Calculations on Sr<sub>2</sub>Zn<sub>2</sub>SnSi (strontium zinc tin silicide) in Pmmn with r²SCAN yield a volume per atom of 26.0 Å³/atom.
With r²SCAN, we obtain for ScBiSrBaO<sub>6</sub> in I-4 a volume per atom of 14.3 Å³/atom.
With r2SCAN+rVV10, we obtain for Rh<sub>3</sub>GaAs<sub>2</sub> (rhodium gallium arsenide) in Pnma a volume per atom of 15.2 Å³/atom.
Calculations on LiTlBa2Mg4W2O8(PO4)4 in C2 with r2SCAN+rVV10 yield a volume per atom of 12.2 Å³/atom.
Calculations on Sr<sub>12</sub>BiTa<sub>7</sub>O<sub>32</sub> (strontium bismuth tantalum oxide) in P1 with HSE yield a volume per atom of 15.5 Å³/atom.
Calculations on Zr<sub>4</sub>TiGe<sub>3</sub> (zirconium titanium germanide) in I4/mcm with r²SCAN yield a volume per atom of 18.8 Å³/atom.
Calculations on Sc<sub>2</sub>IrCu intermetallic in Fm-3m with r²SCAN yield a volume per atom of 16.7 Å³/atom.
With r²SCAN, we obtain for Lu<sub>2</sub>Sc<sub>4</sub>MoN<sub>8</sub> (lutetium scandium molybdenum nitride) in Cm a volume per atom of 12.5 Å³/atom.
With r²SCAN, we obtain for NbHfSi<sub>2</sub>N<sub>5</sub> in R3m a volume per atom of 11.0 Å³/atom.
With r2SCAN+rVV10, we obtain for BaMn<sub>2</sub>Sb<sub>2</sub> (barium manganese antimonide) in I4/mmm a volume per atom of 27.7 Å³/atom.
With r²SCAN, we obtain for MgB<sub>2</sub>C<sub>2</sub> in Pnnm a volume per atom of 9.2 Å³/atom.
With GGA-PBEsol, we obtain for Zr<sub>13</sub>Hg<sub>6</sub>N<sub>8</sub> (zirconium mercury nitride) in P-3m1 a volume per atom of 15.9 Å³/atom.